Q: What does r²SCAN on r²SCAN+rVV10 geometries give for a surface Al atom (bonded to 5 O, and to O of the adsorbate; 1.6 Å below the adsorbate-free surface's top heavy atom) beside intact adsorbed acetylacetone (enol) on α-Al$_2$O$_3$(1$\bar{1}$02) after hydroxylation, with 4.1 OH/nm² in terminal and 4.1 OH/nm² in bridging positions (θ = 0.82 nm⁻²) (remark: at best metastable, as a reacted form is lower)?
A: The Bader charge of Al (ground state) is 2.52 e and the Bader charge of Al (with the core hole, counting its charge) is 2.98 e.